1. AuOCl (R-3), P substituting for O, 1 in 12: PBEsol total magnetization of the cell 1 Bohr magnetons, maximum local spin moment 0.235 Bohr magnetons
2. SrCaNI (R3m, #160), bismuth replacing calcium (Bi_Ca), 1 in 7: AM05 total magnetization of the cell 0.999 Bohr magnetons, maximum local spin moment 0.199 Bohr magnetons
3. CsMgH3 (R-3m), O substituting for H (site 1 of 2), 11.1% O: AM05 total magnetization of the cell 0.981 Bohr magnetons, maximum local spin moment 0.235 Bohr magnetons
4. Cd2Zn3O5 (Imm2), Ag substituting for Cd, 1 in 6: PBEsol total magnetization of the cell 0.930 Bohr magnetons, maximum local spin moment 0.238 Bohr magnetons